Computed values

CCSD(T)//ωB97X-D3(BJ) run on process Si(O)H₂(g) + e⁻ → Si(O)H(g) + H⁺(g) + 2e⁻ (remark: not checked against measurements) finished: thermochemical threshold energy at 0 K = 17.12 eV
CCSD(T)//ωB97X-D3(BJ) run on MoCl⁻ formation by electron attachment to gas-phase MoSCl with loss of a neutral sulfur atom (remark: not checked against measurements; some of this molecule's thresholds have a large triples correction; a ground state's spin is unsure) finished: thermochemical threshold energy at 0 K = 3.27 eV
B2GP-PLYP-D3(BJ)//ωB97X-D3(BJ) run on gas-phase ion-pair formation e⁻ + nPrCHO → CH3CH2CH2CO⁺ + H⁻ + e⁻, parent molecule: butanal (remark: not checked against measurements) finished: thermochemical threshold energy at 0 K = 9.75 eV
r2SCAN-D4//ωB97X-D3(BJ) run on the gas-phase dissociative electron attachment e⁻ + Fe(CO)3(NMe3) → Fe(CO)2(NMe3)⁻ + CO (remark: not checked against measurements; the double hybrid and the other functionals disagree; a ground state's spin is unsure) finished: thermochemical threshold energy at 0 K = 1.51 eV
ωB97M-V//ωB97X-D3(BJ) run on gas-phase dissociative ionization e⁻ + TaMe → Ta + CH3⁺ + 2 e⁻ (remark: not checked against measurements; an atom's spin-orbit lowering may be too small) finished: thermochemical threshold energy at 0 K = 12.21 eV
ωB97M-V//ωB97X-D3(BJ) run on gas-phase dissociative electron attachment e⁻ + Ir(EtCp)(cod) → Ir(EtCp)⁻ + cod, cod: 1,5-cyclooctadiene (remark: not checked against measurements) finished: thermochemical threshold energy at 0 K = 4.13 eV
ωB97M-V//ωB97X-D3(BJ) run on dissociative ionization of gas-phase NbS₂ by electron impact to give NbS⁺ + S + 2e⁻ (remark: not checked against measurements; unsure, as CCSD(T) disagrees) finished: thermochemical threshold energy at 0 K = 12.01 eV
ωB97M-V//ωB97X-D3(BJ) run on polar dissociation of an isolated MoF(NH₂) molecule to MoF⁺ and NH₂⁻ by electron impact (remark: not checked against measurements) finished: thermochemical threshold energy at 0 K = 10.67 eV
B2GP-PLYP-D3(BJ)//ωB97X-D3(BJ) run on gas-phase dissociative electron attachment e⁻ + Mo(NtBu)2Cl → Mo(NtBu)2 + Cl⁻ (remark: not checked against measurements; spin-contaminated; a ground state's spin is unsure) finished: thermochemical threshold energy at 0 K = 1.30 eV
PBE0-D3(BJ)//ωB97X-D3(BJ) run on gas-phase reaction e + Pt(C₂H₄)(CO)₂ → C₂H₄⁺ + Pt(CO)₂ + 2e (remark: not checked against measurements) finished: thermochemical threshold energy at 0 K = 11.43 eV
PBE0-D3(BJ)//ωB97X-D3(BJ) run on process ZrFCl₃(g) + e⁻ → ZrCl₃(g) + F⁺(g) + 2e⁻ (remark: not checked against measurements) finished: thermochemical threshold energy at 0 K = 23.80 eV
r2SCAN-D4//ωB97X-D3(BJ) run on dissociative electron attachment to gas-phase OsF₆ yielding F⁻ and OsF₅ (remark: not checked against measurements) finished: thermochemical threshold energy at 0 K = 0.67 eV
ωB97M-V//ωB97X-D3(BJ) run on the gas-phase dissociative electron attachment e⁻ + ZnMeF → ZnMe⁻ + F (remark: not checked against measurements) finished: thermochemical threshold energy at 0 K = 4.72 eV
ωB97M-V//ωB97X-D3(BJ) run on gas-phase dissociative ionization e⁻ + GeMe3(NCO) → GeMe3⁺ + NCO + 2 e⁻ (remark: not checked against measurements) finished: thermochemical threshold energy at 0 K = 10.76 eV
PBE0-D3(BJ)//ωB97X-D3(BJ) run on GeF₃⁻ formation by electron attachment to gas-phase GeF₃Br with loss of a neutral bromine atom (remark: not checked against measurements) finished: thermochemical threshold energy at 0 K = -0.30 eV
PBE0-D3(BJ)//ωB97X-D3(BJ) run on electron-induced ion-pair dissociation of gaseous SiH₂(PH₃) into PH₃⁺ and SiH₂⁻ (remark: not checked against measurements) finished: thermochemical threshold energy at 0 K = 9.70 eV
PBE0-D3(BJ)//ωB97X-D3(BJ) run on gas-phase dissociative ionization e⁻ + Mo(CO)2(CNMe) → Mo(CO)(CNMe)⁺ + CO + 2 e⁻, CNMe: methyl isocyanide (remark: not checked against measurements) finished: thermochemical threshold energy at 0 K = 8.47 eV
ωB97M-V//ωB97X-D3(BJ) run on gas-phase dissociative ionization e⁻ + AlCl2(SMe) → AlCl2 + SMe⁺ + 2 e⁻ (remark: not checked against measurements) finished: thermochemical threshold energy at 0 K = 13.02 eV
PBE0-D3(BJ)//ωB97X-D3(BJ) run on the gas-phase dissociative electron attachment e⁻ + n-C4F9 → CF3CF2CF2CF⁻ + F, parent molecule: nonafluorobutyl radical (remark: not checked against measurements) finished: thermochemical threshold energy at 0 K = 2.76 eV
PBE0-D3(BJ)//ωB97X-D3(BJ) run on gas-phase dissociative ionization e⁻ + BH3(SMe2) → BH2(SMe2) + H⁺ + 2 e⁻ (remark: not checked against measurements) finished: thermochemical threshold energy at 0 K = 17.48 eV
PBE0-D3(BJ)//ωB97X-D3(BJ) run on non-resonant production of the fragment ion pair Rh⁺ + O₂CH⁻ by electron impact on gaseous Rh(O₂CH) (remark: not checked against measurements; an atom's spin-orbit lowering may be too small) finished: thermochemical threshold energy at 0 K = 7.71 eV
PBE0-D3(BJ)//ωB97X-D3(BJ) run on dissociative ionization of gas-phase HfHF by electron impact to give HfF⁺ + H + 2e⁻ (remark: not checked against measurements) finished: thermochemical threshold energy at 0 K = 9.77 eV
PBE0-D3(BJ)//ωB97X-D3(BJ) run on gas-phase ion-pair formation e⁻ + MoCpMe(CO) → MoCp(CO)⁺ + CH3⁻ + e⁻ (remark: not checked against measurements; a ground state's spin is unsure) finished: thermochemical threshold energy at 0 K = 8.87 eV
CCSD(T)//ωB97X-D3(BJ) run on PbCl₃⁻ formation by electron attachment to gas-phase PbCl₄ with loss of a neutral chlorine atom (remark: not checked against measurements) finished: thermochemical threshold energy at 0 K = -2.29 eV
B2GP-PLYP-D3(BJ)//ωB97X-D3(BJ) run on the gas-phase dissociative electron attachment e⁻ + ZnEt(OSiH3) → Zn(OSiH3)⁻ + C2H5 (remark: not checked against measurements) finished: thermochemical threshold energy at 0 K = 0.92 eV
B2GP-PLYP-D3(BJ)//ωB97X-D3(BJ) run on gas-phase dissociative ionization e⁻ + SiMe3(dmp) → SiMe2(dmp) + CH3⁺ + 2 e⁻, dmp: 3-dimethylaminopropyl (remark: not checked against measurements) finished: thermochemical threshold energy at 0 K = 13.58 eV
PBE0-D3(BJ)//ωB97X-D3(BJ) run on dissociative electron attachment to gas-phase NbI₅ yielding I⁻ and NbI₄ (remark: not checked against measurements) finished: thermochemical threshold energy at 0 K = -1.54 eV
r2SCAN-D4//ωB97X-D3(BJ) run on gas-phase dissociative electron attachment e⁻ + LaCl2(OiPr) → LaCl(OiPr)⁻ + Cl (remark: not checked against measurements) finished: thermochemical threshold energy at 0 K = 4.55 eV
r2SCAN-D4//ωB97X-D3(BJ) run on process TeF₂(g) + e⁻ → TeF(g) + F⁺(g) + 2e⁻ (remark: not checked against measurements) finished: thermochemical threshold energy at 0 K = 21.18 eV
ωB97M-V//ωB97X-D3(BJ) run on gas-phase dissociative ionization e⁻ + Rh(NMe2) → Rh + NMe2⁺ + 2 e⁻ (remark: not checked against measurements; a ground state's spin is unsure; an atom's spin-orbit lowering may be too small; the ion is taken intact, though it has a lower isomer) finished: thermochemical threshold energy at 0 K = 11.13 eV
CCSD(T)//ωB97X-D3(BJ) run on gas-phase dissociative electron attachment e⁻ + GeH3Me → GeH2Me⁻ + H (remark: not checked against measurements) finished: thermochemical threshold energy at 0 K = 2.22 eV
ωB97M-V//ωB97X-D3(BJ) run on gas-phase dissociative ionization e⁻ + Si(tBu)F3 → SiF3⁺ + tBu + 2 e⁻ (remark: not checked against measurements) finished: thermochemical threshold energy at 0 K = 12.99 eV